{"formula": "rhombohedral Sb2SiZn", "sg": "R3m", "xc": "PET-OMAD-S (machine-learned potential)", "elastic stiffness c44 [GPa]": 20.82}